First-principles data

Task: estimate the PET-OMAD-S (machine-learned potential) result for Si substituting for Ga in GaIn3O6 (R3) (1 in 4).
Answer: substitutional energy -1.66 eV

Q: What does DFT (PBE) give for a Zr_Hf center in Ba-Hf-Al compound BaHfAl4 (F-43m) (1 in 4)?
A: The substitutional energy is -0.49 eV.